Computed values

crystal; space group; case; experiment; theory; remark; mean electron effective mass [electron masses]
TaNbO5; P2/m, #10; +0.75% biaxial strain in the (001) plane; -; DFT (PBEsol); -; 1.25
ordered Ge0.25Si0.75; P3m1, #156; -1.5% biaxial strain in the (0001) plane; -; DFT-LDA; doubtful: the gap is so narrow that the bands may be inverted; 0.24
ordered GaTe0.5Se0.5; -; two-dimensional crystal; -; DFT (PBEsol); -; 0.15
ordered Sn0.5Ge0.5Se; Pmn2_1, #31; +1.6% biaxial strain in the (010) plane; -; WC; -; 0.30
WMoO6; Pm; +3% biaxial strain in the (001) plane, other dimensions held; -; revPBE; doubtful; 1.25
ScInGa2O6; R3, #146; -1% biaxial strain in the (0001) plane; -; DFT-LDA; -; 0.31
Mg4ZrSnO8; P2/m; -; -; DFT (PBEsol); -; 0.41
Ba2ZrTiO6; Pmm2, #25; -2.25% biaxial strain in the (001) plane, other dimensions held; -; AM05; -; 0.66
10H-ZnS; P63mc; +1% biaxial strain in the (0001) plane; unstrained ZnS (hexagonal (C6v)): electron mass 0.28 m_e (single crystal); DFT (PBEsol); -; 0.17
K2S2O4ClF; Pm, #6; -2% uniaxial strain along [100]; -; DFT (PBEsol); doubtful; 0.44
W2TeO9; Cmmm, #65; +1.5% shear strain between [001] and [010]; -; DFT (PBE); doubtful; 0.26
sphalerite-type cadmium(II) telluride; -; -; electron mass 0.11 m_e (zincblende, 300 K); DFT-LDA; -; 0.05